Relaxed structures from a DFT study of the reaction WF5* → WF4* + F* (further dissociation; following WF6 → WF5* + F*; the grafted W is bonded to three N of the surface) on bare β-Si3N4(0001)

They can include metastable forms and reference structures, such as a clean host or a free molecule. Learned potentials proposed many of the starting structures, and made any amorphous part.

A slab (F6H18N60Si45W), relaxed in r2SCAN+rVV10 with the first 60 atoms held:
130
Lattice="13.1581 0 0 -6.5791 11.3953 0 0 0 22.5" pbc="T T F"
H 10.907 0.976 6
H 6.859 1.361 6
H 1.971 1.461 6
H 4.328 4.775 6
H 0.28 5.159 6
H 8.55 5.26 6
H -2.251 8.573 6
H 6.859 8.958 6
H 1.971 9.058 6
H 4.546 1.866 6.36
H -0.657 2.727 6.36
H 9.269 3.005 6.359
H -2.033 5.664 6.36
H 5.922 6.525 6.36
H 2.689 6.803 6.359
H 4.546 9.463 6.36
H -0.657 10.323 6.36
H -3.89 10.602 6.359
N 8.772 0 7.197
Si 10.487 0.212 7.197
Si 7.731 1.379 7.197
Si 1.52 2.207 7.197
N -0.203 2.392 7.197
N 4.609 2.426 7.197
N 8.752 2.779 7.197
N 2.193 3.798 7.197
Si 3.908 4.011 7.197
Si 1.152 5.177 7.197
Si 8.099 6.006 7.197
N -1.97 6.225 7.197
N 6.376 6.191 7.197
N 2.173 6.577 7.197
N -4.386 7.597 7.197
Si -2.672 7.809 7.197
Si 7.731 8.975 7.197
Si 1.52 9.804 7.197
N -0.203 9.989 7.197
N 4.609 10.023 7.197
N -4.406 10.375 7.197
N 4.386 0 8.649
N 10.985 1.02 8.649
N 1.97 1.372 8.649
N 6.783 1.406 8.649
Si 5.059 1.591 8.649
Si -1.152 2.42 8.649
Si 9.251 3.586 8.649
N -2.193 3.799 8.649
N 4.406 4.818 8.649
N 0.203 5.205 8.649
N 8.549 5.171 8.649
Si -1.52 5.389 8.649
Si 5.427 6.218 8.649
Si 2.672 7.384 8.649
N 4.386 7.597 8.649
N -2.173 8.617 8.649
N 1.97 8.969 8.649
N 6.782 9.003 8.649
Si 5.059 9.188 8.649
Si -1.152 10.017 8.649
Si -3.908 11.183 8.649
Si 10.506 0.218 10.147
Si 7.734 1.409 10.055
Si 1.503 2.208 10.072
N -0.216 2.378 10.091
N 4.579 2.429 10.068
N 8.751 2.794 10.072
N 2.182 3.806 10.134
Si 3.901 4.001 10.065
Si 1.152 5.199 10.075
Si 8.087 5.971 10.099
N -1.93 6.203 10.126
N 6.361 6.16 10.114
N 2.17 6.592 10.093
Si -2.612 7.798 10.104
Si 7.756 8.985 10.1
Si 1.503 9.788 10.119
N -0.216 9.974 10.088
N 4.635 10.015 10.137
N -4.416 10.395 10.1
N 8.769 0.005 10.19
N -4.356 7.575 10.182
N 6.694 1.422 11.397
N 2.018 1.413 11.526
N 4.352 4.811 11.539
N 0.214 5.116 11.54
Si 5.11 9.102 11.536
N 4.346 0.025 11.551
N 10.998 1.028 11.596
Si 4.999 1.614 11.568
Si -1.11 2.422 11.608
Si 9.22 3.472 11.61
N 10.93 3.758 11.64
N 8.555 5.113 11.588
Si 5.43 6.176 11.639
Si 2.662 7.35 11.615
N 4.389 7.569 11.591
N -2.113 8.655 11.596
N 1.967 8.941 11.576
N 6.819 8.938 11.578
Si -1.123 10.141 11.587
Si -3.928 11.172 11.63
Si -1.521 5.348 11.651
Si 7.578 0.791 12.688
Si 1.388 2.32 12.804
N 8.768 2.26 12.804
Si 3.888 3.778 12.804
Si 1.364 5.184 12.79
Si 7.94 6.148 12.796
Si -2.685 7.572 12.783
N 0.027 10.551 12.822
Si 10.018 1.084 13.02
N 4.625 2.375 13.022
N -0.183 2.496 13.003
N -1.937 6.18 13.045
N 6.355 6.18 13.04
N 2.264 6.486 12.991
Si 7.879 9.058 12.962
Si 1.523 9.753 13.028
N -4.418 10.416 13.018
N 4.78 9.846 13.139
N -4.345 7.577 13.207
N 2.225 3.76 13.281
N 2.324 11.238 13.263
F 10.931 1.186 14.316
F 1.701 8.834 14.297
F 6.915 8.895 14.35
W 5.062 9.765 14.83
F 4.842 8.041 15.383
F 6.257 11.032 15.397
F 3.579 10.376 15.686

A slab (F6H18N60Si45W), relaxed in r2SCAN+rVV10 with the first 60 atoms held:
130
Lattice="13.1581 0 0 -6.5791 11.3953 0 0 0 22.5" pbc="T T F"
H 10.907 0.976 6
H 6.859 1.361 6
H 1.971 1.461 6
H 4.328 4.775 6
H 0.28 5.159 6
H 8.55 5.26 6
H -2.251 8.573 6
H 6.859 8.958 6
H 1.971 9.058 6
H 4.546 1.866 6.36
H -0.657 2.727 6.36
H 9.268 3.005 6.359
H -2.033 5.664 6.36
H 5.922 6.525 6.36
H 2.69 6.803 6.359
H 4.546 9.463 6.36
H -0.657 10.323 6.36
H -3.89 10.602 6.359
N 8.772 0 7.197
Si 10.487 0.212 7.197
Si 7.731 1.378 7.197
Si 1.52 2.207 7.197
N -0.203 2.392 7.197
N 4.609 2.426 7.197
N 8.752 2.779 7.197
N 2.193 3.798 7.197
Si 3.908 4.011 7.197
Si 1.152 5.177 7.197
Si 8.099 6.006 7.197
N -1.97 6.225 7.197
N 6.376 6.19 7.197
N 2.173 6.577 7.197
N -4.386 7.597 7.197
Si -2.672 7.809 7.197
Si 7.731 8.975 7.197
Si 1.52 9.804 7.197
N -0.203 9.989 7.197
N 4.609 10.023 7.197
N -4.406 10.375 7.197
N 4.386 0 8.649
N 10.985 1.02 8.649
N 1.97 1.372 8.649
N 6.782 1.406 8.649
Si 5.059 1.591 8.649
Si -1.152 2.42 8.649
Si 9.251 3.586 8.649
N -2.193 3.798 8.649
N 4.406 4.818 8.649
N 0.203 5.205 8.649
N 8.549 5.171 8.649
Si -1.52 5.39 8.649
Si 5.427 6.218 8.649
Si 2.672 7.384 8.649
N 4.386 7.597 8.649
N -2.173 8.617 8.649
N 1.97 8.969 8.649
N 6.782 9.003 8.649
Si 5.059 9.188 8.649
Si -1.152 10.017 8.649
Si -3.908 11.183 8.649
N 8.741 0.005 10.108
Si 10.455 0.213 10.067
Si 7.729 1.415 10.079
Si 1.533 2.236 10.065
N -0.196 2.345 10.106
N 4.642 2.414 10.114
N 8.759 2.804 10.107
N 2.219 3.818 10.092
Si 3.944 4.007 10.083
Si 1.184 5.204 10.064
Si 8.075 5.955 10.134
N -1.91 6.2 10.123
N 6.349 6.172 10.104
N 2.168 6.631 10.12
N 8.783 7.552 10.099
Si -2.663 7.763 10.069
Si 7.753 8.93 10.07
Si 1.471 9.813 10.069
N -0.257 9.964 10.128
N 4.636 10.051 10.098
N -4.453 10.394 10.127
N 10.827 1.095 11.487
N 6.741 1.278 11.526
N 2.116 1.481 11.487
N 4.316 4.927 11.527
N 0.262 5.068 11.534
N -2.306 8.639 11.53
N 6.795 8.836 11.482
N 2.034 9.053 11.533
Si 5.014 1.583 11.649
Si -1.125 2.323 11.583
Si 9.307 3.557 11.643
N 8.635 5.16 11.58
Si 2.68 7.433 11.64
Si 5.129 9.251 11.56
Si -1.218 9.983 11.649
Si -4.013 11.221 11.599
N -2.096 3.745 11.696
Si -1.461 5.37 11.65
Si 5.467 6.284 11.651
N 4.392 7.701 11.682
N -2.295 11.361 11.722
Si 7.858 1.363 12.791
Si 3.899 3.884 12.791
Si 1.388 5.302 12.77
Si -2.695 7.541 12.772
Si 1.28 9.891 12.786
N -0.037 1.721 12.911
N 5.056 10.513 12.869
Si 10.367 0.351 12.96
Si 1.659 2.205 12.975
N 4.681 2.506 12.998
N 8.863 2.59 12.955
N -1.798 6.241 13.026
N 6.432 6.204 12.972
N 2.148 6.682 13.041
Si 7.632 8.744 12.971
N -0.295 9.916 13.046
N -5.142 10.537 13.018
Si 8.034 5.924 13.052
N 2.189 3.853 13.207
N -4.318 7.578 13.2
N 2.137 11.299 13.238
W 6.506 11.364 13.884
F 2.43 1.405 14.093
F 6.656 8.676 14.211
F 10.914 1.087 14.277
F 8.592 5.135 14.295
F 0.44 1.063 15.326
F 5.765 10.542 15.393

A slab (F6H18N60Si45W), relaxed in r2SCAN+rVV10 with the first 60 atoms held:
130
Lattice="13.1581 0 0 -6.5791 11.3953 0 0 0 22.5" pbc="T T F"
H 10.907 0.976 6
H 6.859 1.361 6
H 1.971 1.461 6
H 4.328 4.775 6
H 0.28 5.159 6
H 8.55 5.26 6
H -2.251 8.573 6
H 6.859 8.958 6
H 1.971 9.058 6
H 4.546 1.866 6.36
H -0.657 2.727 6.36
H 9.268 3.005 6.359
H -2.033 5.664 6.36
H 5.922 6.525 6.36
H 2.69 6.803 6.359
H 4.546 9.463 6.36
H -0.657 10.323 6.36
H -3.89 10.602 6.359
N 8.772 0 7.197
Si 10.487 0.212 7.197
Si 7.731 1.378 7.197
Si 1.52 2.207 7.197
N -0.203 2.392 7.197
N 4.609 2.426 7.197
N 8.752 2.779 7.197
N 2.193 3.798 7.197
Si 3.908 4.011 7.197
Si 1.152 5.177 7.197
Si 8.099 6.006 7.197
N -1.97 6.225 7.197
N 6.376 6.19 7.197
N 2.173 6.577 7.197
N -4.386 7.597 7.197
Si -2.672 7.809 7.197
Si 7.731 8.975 7.197
Si 1.52 9.804 7.197
N -0.203 9.989 7.197
N 4.609 10.023 7.197
N -4.406 10.375 7.197
N 4.386 0 8.649
N 10.985 1.02 8.649
N 1.97 1.372 8.649
N 6.782 1.406 8.649
Si 5.059 1.591 8.649
Si -1.152 2.42 8.649
Si 9.251 3.586 8.649
N -2.193 3.798 8.649
N 4.406 4.818 8.649
N 0.203 5.205 8.649
N 8.549 5.171 8.649
Si -1.52 5.39 8.649
Si 5.427 6.218 8.649
Si 2.672 7.384 8.649
N 4.386 7.597 8.649
N -2.173 8.617 8.649
N 1.97 8.969 8.649
N 6.782 9.003 8.649
Si 5.059 9.188 8.649
Si -1.152 10.017 8.649
Si -3.908 11.183 8.649
N 8.741 0.005 10.109
Si 10.455 0.213 10.068
Si 7.729 1.415 10.08
Si 1.534 2.236 10.065
N -0.195 2.347 10.102
N 4.641 2.414 10.114
N 8.759 2.803 10.107
N 2.218 3.817 10.091
Si 3.942 4.007 10.082
Si 1.184 5.204 10.064
Si 8.075 5.954 10.134
N -1.909 6.201 10.123
N 6.349 6.171 10.104
N 2.168 6.631 10.121
N 8.783 7.551 10.099
Si -2.663 7.763 10.069
Si 7.753 8.93 10.07
Si 1.471 9.813 10.069
N -0.257 9.964 10.128
N 4.637 10.051 10.101
N -4.454 10.395 10.128
N 10.828 1.097 11.486
N 6.74 1.282 11.527
N 2.119 1.483 11.489
N 4.312 4.926 11.525
N 0.264 5.07 11.535
N -2.308 8.639 11.531
N 6.796 8.836 11.481
N 2.035 9.053 11.532
Si 5.012 1.583 11.65
Si -1.123 2.326 11.576
Si 9.31 3.557 11.641
N 8.636 5.158 11.58
Si 2.681 7.433 11.64
Si 5.13 9.25 11.564
Si -1.218 9.982 11.649
Si -4.013 11.222 11.601
N -2.094 3.747 11.692
Si -1.46 5.371 11.65
Si 5.467 6.278 11.652
N 4.394 7.699 11.685
N -2.294 11.36 11.723
Si 7.857 1.361 12.792
Si 3.9 3.885 12.792
Si 1.388 5.306 12.772
Si -2.7 7.54 12.771
Si 1.281 9.889 12.786
N -0.037 1.729 12.891
N 5.059 10.52 12.881
Si 10.365 0.362 12.963
Si 1.654 2.213 12.974
N 4.675 2.502 13
N 8.875 2.579 12.952
N -1.8 6.242 13.025
N 6.424 6.171 12.974
N 2.146 6.687 13.042
Si 7.631 8.75 12.971
N -0.294 9.916 13.046
N -5.142 10.541 13.024
Si 8.031 5.919 13.052
N 2.191 3.857 13.209
N -4.324 7.577 13.197
N 2.138 11.298 13.238
W 6.507 11.378 13.883
F 2.403 1.406 14.104
F 6.633 8.639 14.185
F 10.92 1.075 14.292
F 8.599 5.134 14.294
F 0.356 1.149 15.303
F 5.887 10.514 15.416

A slab (F6H18N60Si45W), relaxed in r2SCAN+rVV10 with the first 60 atoms held:
130
Lattice="13.1581 0 0 -6.5791 11.3953 0 0 0 22.5" pbc="T T F"
H 10.907 0.976 6
H 6.859 1.361 6
H 1.971 1.461 6
H 4.328 4.775 6
H 0.28 5.159 6
H 8.55 5.26 6
H -2.251 8.573 6
H 6.859 8.958 6
H 1.971 9.058 6
H 4.546 1.866 6.36
H -0.657 2.727 6.36
H 9.268 3.005 6.359
H -2.033 5.664 6.36
H 5.922 6.525 6.36
H 2.69 6.803 6.359
H 4.546 9.463 6.36
H -0.657 10.323 6.36
H -3.89 10.602 6.359
N 8.772 0 7.197
Si 10.487 0.212 7.197
Si 7.731 1.378 7.197
Si 1.52 2.207 7.197
N -0.203 2.392 7.197
N 4.609 2.426 7.197
N 8.752 2.779 7.197
N 2.193 3.798 7.197
Si 3.908 4.011 7.197
Si 1.152 5.177 7.197
Si 8.099 6.006 7.197
N -1.97 6.225 7.197
N 6.376 6.19 7.197
N 2.173 6.577 7.197
N -4.386 7.597 7.197
Si -2.672 7.809 7.197
Si 7.731 8.975 7.197
Si 1.52 9.804 7.197
N -0.203 9.989 7.197
N 4.609 10.023 7.197
N -4.406 10.375 7.197
N 4.386 0 8.649
N 10.985 1.02 8.649
N 1.97 1.372 8.649
N 6.782 1.406 8.649
Si 5.059 1.591 8.649
Si -1.152 2.42 8.649
Si 9.251 3.586 8.649
N -2.193 3.798 8.649
N 4.406 4.818 8.649
N 0.203 5.205 8.649
N 8.549 5.171 8.649
Si -1.52 5.39 8.649
Si 5.427 6.218 8.649
Si 2.672 7.384 8.649
N 4.386 7.597 8.649
N -2.173 8.617 8.649
N 1.97 8.969 8.649
N 6.782 9.003 8.649
Si 5.059 9.188 8.649
Si -1.152 10.017 8.649
Si -3.908 11.183 8.649
N 8.744 0.006 10.101
Si 10.457 0.206 10.066
Si 7.726 1.413 10.078
Si 1.534 2.24 10.072
N -0.2 2.339 10.13
N 4.642 2.421 10.109
N 8.755 2.806 10.11
N 2.214 3.824 10.096
Si 3.938 4.006 10.078
Si 1.173 5.211 10.071
Si 8.088 5.995 10.075
N -1.923 6.192 10.121
N 6.355 6.174 10.106
N 2.167 6.635 10.124
N -4.367 7.575 10.093
Si -2.636 7.777 10.123
Si 7.755 8.943 10.07
Si 1.469 9.814 10.066
N -0.251 9.97 10.118
N 4.647 10.047 10.106
N -4.453 10.402 10.109
N 10.825 1.089 11.487
N 6.754 1.308 11.528
N 2.103 1.489 11.502
N 4.318 4.925 11.523
N 0.234 5.071 11.529
N 8.66 5.189 11.515
N 6.807 8.813 11.499
N 2.059 9.067 11.531
Si 5.024 1.591 11.642
Si -1.153 2.328 11.591
Si 9.275 3.56 11.649
Si 5.449 6.274 11.641
Si 2.678 7.44 11.643
N -2.267 8.629 11.578
Si 5.143 9.25 11.574
Si -1.213 9.993 11.647
Si -3.99 11.225 11.569
N -2.122 3.736 11.713
Si -1.503 5.388 11.67
N 4.401 7.694 11.693
N -2.282 11.382 11.686
Si 7.88 1.42 12.789
Si 3.861 3.894 12.782
Si 1.336 5.324 12.778
Si 8.016 6.128 12.769
Si 1.323 9.959 12.763
N -5.051 10.539 12.889
N 5.107 10.491 12.884
Si 10.438 0.33 12.973
Si 1.698 2.211 12.996
N 4.617 2.502 12.987
N 8.681 2.785 13.006
N -1.842 6.226 13.035
N 6.424 6.191 12.996
N 2.15 6.677 13.036
Si 7.717 8.815 12.959
N -0.241 10.055 13.006
N 0.001 1.665 13.05
Si -2.542 7.698 13.054
N 2.158 3.875 13.204
N -4.32 7.559 13.172
N 2.186 11.364 13.209
W 6.616 11.316 13.894
F 10.78 1.359 14.121
F 2.38 1.478 14.207
F -2.255 8.646 14.289
F 6.77 8.938 14.266
F 5.401 11.05 15.314
F -5.479 11.288 15.423

A slab (F6H18N60Si45W), relaxed in r2SCAN+rVV10 with the first 60 atoms held:
130
Lattice="13.1581 0 0 -6.5791 11.3953 0 0 0 22.5" pbc="T T F"
H 10.907 0.976 6
H 6.859 1.361 6
H 1.971 1.461 6
H 4.328 4.775 6
H 0.28 5.159 6
H 8.55 5.26 6
H -2.251 8.573 6
H 6.859 8.958 6
H 1.971 9.058 6
H 4.546 1.866 6.36
H -0.657 2.727 6.36
H 9.268 3.005 6.359
H -2.033 5.664 6.36
H 5.922 6.525 6.36
H 2.69 6.803 6.359
H 4.546 9.463 6.36
H -0.657 10.323 6.36
H -3.89 10.602 6.359
N 8.772 0 7.197
Si 10.487 0.212 7.197
Si 7.731 1.378 7.197
Si 1.52 2.207 7.197
N -0.203 2.392 7.197
N 4.609 2.426 7.197
N 8.752 2.779 7.197
N 2.193 3.798 7.197
Si 3.908 4.011 7.197
Si 1.152 5.177 7.197
Si 8.099 6.006 7.197
N -1.97 6.225 7.197
N 6.376 6.19 7.197
N 2.173 6.577 7.197
N -4.386 7.597 7.197
Si -2.672 7.809 7.197
Si 7.731 8.975 7.197
Si 1.52 9.804 7.197
N -0.203 9.989 7.197
N 4.609 10.023 7.197
N -4.406 10.375 7.197
N 4.386 0 8.649
N 10.985 1.02 8.649
N 1.97 1.372 8.649
N 6.782 1.406 8.649
Si 5.059 1.591 8.649
Si -1.152 2.42 8.649
Si 9.251 3.586 8.649
N -2.193 3.798 8.649
N 4.406 4.818 8.649
N 0.203 5.205 8.649
N 8.549 5.171 8.649
Si -1.52 5.39 8.649
Si 5.427 6.218 8.649
Si 2.672 7.384 8.649
N 4.386 7.597 8.649
N -2.173 8.617 8.649
N 1.97 8.969 8.649
N 6.782 9.003 8.649
Si 5.059 9.188 8.649
Si -1.152 10.017 8.649
Si -3.908 11.183 8.649
N 8.74 0.005 10.088
Si 10.459 0.204 10.071
Si 7.726 1.41 10.079
Si 1.526 2.235 10.071
N -0.206 2.346 10.115
N 4.649 2.417 10.114
N 8.74 2.818 10.114
N 2.213 3.824 10.088
Si 3.937 3.999 10.08
Si 1.183 5.211 10.066
Si 8.074 5.986 10.079
N -1.916 6.197 10.126
N 6.347 6.16 10.114
N 2.171 6.637 10.126
N 8.784 7.567 10.088
Si -2.657 7.766 10.066
Si 7.752 8.956 10.071
Si 1.474 9.814 10.067
N -0.255 9.956 10.126
N 4.651 10.044 10.115
N -4.445 10.401 10.115
N 10.79 1.091 11.493
N 6.756 1.283 11.537
N 2.128 1.505 11.493
N 4.312 4.903 11.537
N 0.252 5.09 11.538
N 8.669 5.209 11.537
N -2.297 8.632 11.538
N 6.818 8.799 11.493
N 2.045 9.069 11.538
Si -1.133 2.291 11.609
Si -1.472 5.347 11.648
Si 2.684 7.447 11.648
Si 5.162 9.269 11.609
Si -1.212 9.997 11.648
Si -4.029 11.231 11.61
Si 5.017 1.571 11.65
Si 9.289 3.559 11.65
N -2.115 3.732 11.697
Si 5.431 6.265 11.65
N 4.405 7.698 11.697
N -2.29 11.361 11.697
Si 7.896 1.422 12.786
Si 3.862 3.846 12.787
Si 1.387 5.306 12.771
Si 7.978 6.127 12.787
Si -2.677 7.541 12.771
Si 1.291 9.942 12.772
N -0.065 1.728 12.921
N 5.117 10.478 12.922
N -5.053 10.587 12.921
Si 10.45 0.269 12.959
Si 1.586 2.212 12.959
N 4.637 2.467 13.013
N 8.703 2.782 13.013
N 6.397 6.145 13.013
N -1.868 6.19 13.041
N 2.153 6.682 13.041
Si 7.7 8.915 12.96
N -0.284 9.918 13.041
N 2.166 3.849 13.202
N -4.329 7.594 13.202
N 2.162 11.347 13.201
W 0 0.001 14.142
F 10.823 1.189 14.2
F 2.195 1.426 14.2
F 6.716 8.775 14.2
F -0.046 1.386 15.39
F -5.357 10.74 15.388
F 5.401 10.662 15.388
